crystal & space group & system & functional & remark & result \\
\hline
non-crystalline In-Zn oxide of metal composition In:Zn = 1:3 & - & Zn atom (neighbours O at 1.96, 2.08, 2.09 and 2.22 Å; H at 1.88 Å; nearest metal Zn at 2.96 Å; 1.88 Å from the defect) at an O vacancy holding one H (charge +1; as H on metal; the missing O was bonded to 4 Zn; nearest metals Zn at 1.9 Å, Zn at 2.0 Å, Zn at 2.0 Å, Zn at 3.0 Å and Zn at 3.5 Å) & HSE06 on r2SCAN geometries & such values missed their lab check; a learned potential made the glass & ⁶⁷Zn quadrupole coupling constant (C_Q) 13.3 MHz; electric field gradient asymmetry parameter 0.74 \\
RhSi & Pnma & Ga migration by the vacancy mechanism, on Si's site, paired with a vacancy of Si, axes b < a < c & RPBE on r2SCAN geometries & not checked against measurements & impurity–vacancy binding energy (positive if attractive) 0.11 eV \\
monoclinic (P21/c) HfO2 with Sr on 6.25% of the cation sites and compensating vacancies on 3.12% of the O sites, with the dopants filling adjacent cation planes in turn, normal to the polar phase's c axis & - & stress-free, Hf30Sr2O62 cell & r2SCAN+rVV10 & - & d$_{mean}$(Sr), bond length 2.361 Å; d$_{mean}$(O), bond length 2.131 Å \\
K/Ta co-substituted Sr$_5$Ti$_4$O$_{13}$ (Ruddlesden-Popper phase, 1 K replacing Sr and 1 Ta replacing Ti in 2 f.u.) & - & most stable of the configurations tested, unstressed, C2 space group & r2SCAN+rVV10 & not checked against measurements & ECN of K 8.8; maximum deviation of potassium from its ideal crystallographic position 0.10 Å; average bond length at the Ti sites 1.947 Å; shortest Ti bond length 1.837 Å; ECN of Ti 5.8; maximum deviation of titanium from its ideal crystallographic position 0.19 Å \\
w-aluminum nitride & - & defect pair of hafnium replacing aluminum and zirconium replacing aluminum (Hf$_\text{Al}$–Zr$_\text{Al}$), charge -1, spin 1/2, about Cs symmetry, nucleus: Al with 4 N at 1.87 to 1.89 Å, 2.82 Å from the atom with the most spin, mean of 2 alike & HSE06 & the isotropic part lacks core polarization & smallest-magnitude principal value of the ²⁷Al hyperfine tensor -1.63 MHz; intermediate-magnitude principal component of A(²⁷Al) -2.47 MHz; largest-magnitude principal value of the ²⁷Al hyperfine tensor 4.99 MHz \\
formation of CH$_3$CH$_2$O* and H* from CH$_3$CH$_2$OH* on the Mo(110) slab with Cp preadsorbed at a surface density of 2.3 nm⁻² & - & periodic surface cell of 1.75 square nanometres & harmonic transition-state theory on RPBE//rev-vdW-DF2 & the reactant is unbound in this method, so this means little & decadic logarithm of the forward rate coefficient in s⁻¹ at 200 °C 11.3; decadic logarithm of the forward rate coefficient in s⁻¹ at 300 °C 11.6; decadic logarithm of the forward rate coefficient in s⁻¹ at 400 °C 11.9 \\
2H-MoSe$_2$ (P63/mmc) with a substitutional Br_Se density of 6.7×10²⁰ cm⁻³ (2.08% of the Se sublattice) & - & bulk layered material, ordered neutral dopants, lattice constants fixed at pristine r2SCAN+rVV10 values, SOC neglected & HSE06 on r2SCAN+rVV10 geometries & not checked against measurements; unreliable, as the coarse k-mesh may polarize the carriers falsely; its carriers are neither clearly free nor bound & mag. moment/dopant 0.11 Bohr magnetons; on-site magnetic moment of bromine 0.00 Bohr magnetons; magnetic moment on the nearest neighbors of Br 0.13 Bohr magnetons \\
amorphous Y2Si2O7 & - & reaction Si-O + NH3 → Si-NH2 + H-O of one molecule with one Si-O bond, at one 1.64 Å bond picked as typical, with the attacked Si bonded to 4 O, and the leaving O to 1 Si and 2 Y at angles of 121° and 128° to the bond, at the transition state & r2SCAN+rVV10 & a learned potential made the glass; other bonds change too; the highest of 4 saddles; the H passes by way of another atom; a higher saddle may lie on the way & leaving-group distance d(Si–O_lg) at the attacked Si 2.57 Å; distance from the molecule-derived N to the attacked Si site 1.76 Å; N(molecule)–H(transferred) distance 2.34 Å; distance between the leaving O and the transferred H 1.00 Å \\
a-InGaZnO (In:Ga:Zn = 5:1:6) & - & In atom (bonded to 5 O at 2.13 to 2.33 Å), defect-free quenched configuration #5 & r2SCAN with semicore states & such values missed their lab check, which had only other elements; a learned potential made the glass & ¹¹⁵In quadrupole coupling C_Q (eQV_zz/h) -122 MHz \\
atomic Ru adsorbed on Ru(0001) precovered with 3.9 CO per nm² & - & 1.02 nm² cell & RPBE//rev-vdW-DF2 & the same calculation in rev-vdW-DF2 missed its lab check on clean surfaces & E$_f$ vs. bulk Ru 1.49 eV; adsorption energy difference from the bare surface (positive if weaker) 0.25 eV \\
monoclinic HfO2 & P21/c & Sn on Hf's site next to Y on Hf's site, in its lowest form at each charge & HSE06 & the supercell may bias an open shell's anisotropy; not checked against measurements & ε(0/-1) − E$_{VBM}$ at ΔV/V = -1.5% (hydrostatic) 0.632 eV; ε(0/-1) − E$_{VBM}$ at ΔV/V = +1.5% (hydrostatic) 0.672 eV; ε(0/-1) − E$_{VBM}$ at -2% biaxial (001) strain 0.738 eV; ε(0/-1) − E$_{VBM}$ at +2% biaxial (001) strain 0.627 eV; ε(0/-1) − E$_{VBM}$ under [100] uniaxial stress at -1% strain 0.704 eV; ε(0/-1) − E$_{VBM}$ under [100] uniaxial stress at +1% strain 0.586 eV \\
a-InGaZnO (In:Ga:Zn = 2:1:3) & - & O atom (neighbours Ga at 1.91 Å (which has 5 O), Zn at 2.07 Å (4 O), Zn at 2.08 Å (5 O), In at 2.31 Å (6 O), In at 2.43 Å (6 O)), quenched configuration 6, free of defects, after an energy-lowering rearrangement, broadening width 1 eV, measured ZnO peak used as the energy calibration standard & LAK with a full core hole on r2SCAN geometries & not checked against measurements; a learned potential made the glass & X-ray absorption cross-section σ at O K-edge peak 1 of 4 0.81 Mb; O K-edge XAS peak cross-section (peak 2 of 4) 0.74 Mb; O K-edge XANES peak cross-section (peak 3 of 4) 0.74 Mb; O K-edge NEXAFS peak height (absolute cross section, 4th of 4 peaks) 0.74 Mb \\